Calculations on Ba2(O2)F2 in C2/m with DFT (r2SCAN) yield a density of 5.29 g/cm³ and an E_coh per atom of 5.04 eV atom⁻¹.

Calculations on TaIr in Pmma with DFT (r2SCAN) yield a volume of 16 Å^3/atom.

Calculations on NbReSi in P-62m with DFT (r2SCAN) yield a formation energy per atom of -0.6 eV atom⁻¹.

Calculations on BiSeBr in Pnma with r2SCAN+rVV10 with independent particles and r2SCAN+rVV10's gap yield an electronic contribution to the relative permittivity at the independent-particle level of 9.20 and a difference in optical absorption threshold between polarizations of 0.33 eV.